| compound | space group | case | theory | remark | result |
|---|---|---|---|---|---|
| CuGaTe$_4$Zn$_2$ | I-42m, tetragonal | substitutional vanadium impurity at the Ga site | r2SCAN, against HSE06's band edges | - | acceptor ionisation energy (E$_A$ − E$_V$) 1.25 eV; depth of the defect's deepest level from the nearer band edge 0.44 eV |
| AlIn$_2$Sb$_3$ | I-4m2, tetragonal | O at an interstitial site | r2SCAN+rVV10, against HSE06's band edges | - | acceptor ionisation energy (E$_A$ − E$_V$) 0.53 eV; depth of the defect's deepest level from the nearer band edge 0.41 eV |
| Ag$_2$In$_2$SeTe$_3$ | C2, monoclinic | F at an interstitial site | a hydrogen-like model (on r2SCAN+rVV10's band mass) | a hydrogen-like estimate | acceptor ionisation energy (E$_A$ − E$_V$) 0.05 eV; depth of the defect's deepest level from the nearer band edge 0.05 eV |
| As$_3$Be$_2$Ge$_2$P | C2, monoclinic | antisite Ge on the As sublattice | a hydrogen-like model (on r2SCAN's band mass) | a hydrogen-like estimate | acceptor ionisation energy (E$_A$ − E$_V$) 0.04 eV; depth of the defect's deepest level from the nearer band edge 0.04 eV |
| Ag$_2$Ga$_2$SSe$_3$ | C2, monoclinic | substitutional P impurity at the S site | r2SCAN, against HSE06's band edges | - | acceptor ionisation energy (E$_A$ − E$_V$) 0.86 eV; photon energy ħω_max at the maximum of the defect emission band 0.72 eV; classical barrier for nonradiative carrier capture 0.93 eV |
| Cd$_2$Se$_3$TeZn$_2$ | C2, monoclinic | substitutional K impurity at the Zn site | r2SCAN+rVV10, against HSE06's band edges | - | acceptor ionisation energy (E$_A$ − E$_V$) 0.66 eV; depth of the defect's deepest level from the nearer band edge 0.66 eV; photon energy ħω_max at the maximum of the defect emission band 0.70 eV; classical barrier for nonradiative carrier capture 0.29 eV |
| Au$_3$CsK$_2$Sb$_2$ | R-3m, rhombohedral | P at an interstitial site | r2SCAN+rVV10, against HSE06's band edges | - | acceptor ionisation energy (E$_A$ − E$_V$) 0.76 eV; depth of the defect's deepest level from the nearer band edge 0.59 eV |
| tungstenite (S$_2$W) | P6$_3$/mmc, hexagonal | substitutional Co impurity at the W site | r2SCAN+rVV10, against HSE06's band edges | - | acceptor ionisation energy (E$_A$ − E$_V$) 0.72 eV; depth of the defect's deepest level from the nearer band edge 0.72 eV |
| Ge$_2$SeTe | Pm, monoclinic | Cl at an interstitial site | a hydrogen-like model (on r2SCAN+rVV10's band mass) | a hydrogen-like estimate | acceptor ionisation energy (E$_A$ − E$_V$) 0.00 eV; depth of the defect's deepest level from the nearer band edge 0.00 eV |
| cinnabar-type HgSe | - | substitutional Cu impurity at the Hg site | r2SCAN+rVV10, against HSE06's band edges | - | acceptor ionisation energy (E$_A$ − E$_V$) 0.69 eV; depth of the defect's deepest level from the nearer band edge 0.69 eV |
| NiAs-type MgTe | P63/mmc | Ag on Mg's site | r2SCAN+rVV10, against HSE06's band edges | - | acceptor ionisation energy (E$_A$ − E$_V$) 0.24 eV; depth of the defect's deepest level from the nearer band edge 0.24 eV |
| tetragonal YOF | P4/nmm | Mg on Y's site | r2SCAN, against HSE06's band edges | - | acceptor ionisation energy (E$_A$ − E$_V$) 1.43 eV; depth of the defect's deepest level from the nearer band edge 1.43 eV; photon energy ħω_max at the maximum of the defect emission band 3.52 eV; classical barrier for nonradiative carrier capture 1.83 eV |
| realgar (As4S4) | P21/c | Ga on As's site | r2SCAN+rVV10, against HSE06's band edges | - | acceptor ionisation energy (E$_A$ − E$_V$) 1.79 eV; depth of the defect's deepest level from the nearer band edge 0.47 eV; photon energy ħω_max at the maximum of the defect emission band 1.33 eV; classical barrier for nonradiative carrier capture 0.98 eV |
| Ca$_2$MgO$_3$ | P-3m1, trigonal | substitutional Na impurity at the Mg site | r2SCAN, against HSE06's band edges | - | acceptor ionisation energy (E$_A$ − E$_V$) 0.93 eV; depth of the defect's deepest level from the nearer band edge 0.93 eV |
| Cu2InAlTe4 | I-4 | Pt on Cu's site | r2SCAN+rVV10, against HSE06's band edges | - | acceptor ionisation energy (E$_A$ − E$_V$) 0.81 eV; depth of the defect's deepest level from the nearer band edge 0.74 eV; photon energy ħω_max at the maximum of the defect emission band 0.75 eV; classical barrier for nonradiative carrier capture 2.19 eV |
| Cu2ZnSiTe3S | Cm | Cu on Zn's site | a hydrogen-like model (on r2SCAN's band mass) | a hydrogen-like estimate | acceptor ionisation energy (E$_A$ − E$_V$) 0.03 eV; depth of the defect's deepest level from the nearer band edge 0.03 eV |
| Zn2GeSiP4 | I-4 | Cr on Si's site | r2SCAN, against HSE06's band edges | - | acceptor ionisation energy (E$_A$ − E$_V$) 1.23 eV; depth of the defect's deepest level from the nearer band edge 0.65 eV |
| GaN | - | substitutional Zn impurity at the Ga site | r2SCAN, against HSE06's band edges | - | acceptor ionisation energy (E$_A$ − E$_V$) 0.57 eV; depth of the defect's deepest level from the nearer band edge 0.57 eV |
| BeS$_4$Zn$_3$ | R3m, rhombohedral | substitutional As impurity at the S site | r2SCAN, against HSE06's band edges | - | acceptor ionisation energy (E$_A$ − E$_V$) 1.27 eV; depth of the defect's deepest level from the nearer band edge 1.27 eV |
| InP | - | substitutional Mg impurity at the In site | a hydrogen-like model (on r2SCAN+rVV10's band mass) | a hydrogen-like estimate | acceptor ionisation energy (E$_A$ − E$_V$) 0.05 eV; depth of the defect's deepest level from the nearer band edge 0.05 eV |
| CuAu-I ordered InGaAs2 | P-4m2 | Ag on Ga's site | r2SCAN+rVV10, against HSE06's band edges | - | acceptor ionisation energy (E$_A$ − E$_V$) 0.12 eV; depth of the defect's deepest level from the nearer band edge 0.13 eV |
| AgGaTeS | Cc | Mg on Ga's site | a hydrogen-like model (on r2SCAN+rVV10's band mass) | a hydrogen-like estimate | acceptor ionisation energy (E$_A$ − E$_V$) 0.04 eV; depth of the defect's deepest level from the nearer band edge 0.04 eV |
| wolframite-type O$_4$ScTa | - | substitutional Mg impurity at the Sc site | r2SCAN, against HSE06's band edges | - | acceptor ionisation energy (E$_A$ − E$_V$) 1.03 eV |
| inverse perovskite Ba$_3$OSi | - | substitutional Na impurity at the Ba site | a hydrogen-like model (on r2SCAN+rVV10's band mass) | a hydrogen-like estimate | acceptor ionisation energy (E$_A$ − E$_V$) 0.01 eV; depth of the defect's deepest level from the nearer band edge 0.01 eV |